Computed values

| compound | case | method | Hirshfeld charge on the reacting Ti atom in the transition state [e] | Hirshfeld charge on the reacting N atom in the transition state [e] |
|---|---|---|---|---|
| hydroxylated α-Al$_2$O$_3$ (0001) with a bridging OH density of 15.3 nm⁻² | reaction O-H* + TiCp(NMe2)3 → O-Ti(C5H5)(NMe2)2* + HNMe2 (first ligand exchange), 1.37 nm² cell | r2SCAN+rVV10 | 0.89 | -0.18 |